Calculated properties

Compound & Symmetry & Case & Theory & Remark & Result \\
\hline
TaSiAs & P4/nmm, no. 129 & r2SCAN structure & DFT-PBEsol & - & areal ballistic conductance for transport normal to the (001) plane 0.244 ×10¹⁵ S/m²; areal ballistic conductance for transport normal to the (100) plane 0.221 ×10¹⁵ S/m²; areal ballistic conductance for transport normal to the (110) plane 0.218 ×10¹⁵ S/m²; areal ballistic conductance for transport normal to the (101) plane 0.243 ×10¹⁵ S/m²; areal ballistic conductance for transport normal to the (111) plane 0.235 ×10¹⁵ S/m² \\
yttrium tritelluride & Cmcm, no. 63 & r2SCAN structure, axes a < c < b & LAK & without dispersion, so weakly bound layers or chains may lie too far apart & areal ballistic conductance for transport normal to the (111) plane 0.400 ×10¹⁵ S/m² \\